Calculated properties

AlGa3PAs3 (space group Amm2) by DD-r2SCANH => theoretical band gap 1.89 eV
ScGaN2 (space group P4/nmm) by HSE06 => theoretical band gap 1.49 eV
Be3HgTe4 (space group P-43m), -1.5% biaxial strain in the (110) plane by LDA => theoretical band gap 0.85 eV
AlInAg2Te2Se2 (space group P1) by LDA => theoretical band gap 0.36 eV
SnIn2ZnO6 (space group R3) by r2SCAN0 => theoretical band gap 4.09 eV
Al2BaSiSe6 (space group P1), +2.4% isotropic strain within the (010) plane by GW (G0W0 from HSE06) => theoretical band gap 4.17 eV
Ti6N (space group P-31m), +0.5% biaxial strain in the (0001) plane by HSE06 => theoretical band gap 0.00 eV
GaMg2Zr (space group I4/mmm), in the ZrIn2Ga lattice by HSE06 => theoretical band gap 0.00 eV
NiCuHf2 (space group Amm2), in the Hf2PtNi lattice by MS0 => theoretical band gap 0.00 eV
PbSi5 (space group C2/m), +2.4% biaxial strain in the (001) plane by B3PW91 => theoretical band gap 1.03 eV
AlB2-type YB2 (space group P6/mmm) by SCAN => theoretical band gap 0.00 eV; vs measured: band gap 0 eV (metallic, no gap)
InB3N4 (space group P-43m), 3 GPa by M06-SX => theoretical band gap 5.04 eV